Calculations on gaseous CoOCl (name: chlorooxocobalt) with B2GP-PLYP-D3(BJ)//ωB97X-D3(BJ) (remark: not checked against measurements; the double hybrid and the other functionals disagree; a ground state's spin is unsure; spin-contaminated; an electronic state is unsure) yield an adiabatic ionization energy of 12.20 eV.
With B2GP-PLYP-D3(BJ)//ωB97X-D3(BJ), we obtain for gaseous Si(SiH3)F2 (name: difluoro(silyl)silicon) an adiabatic ionization energy of 7.42 eV.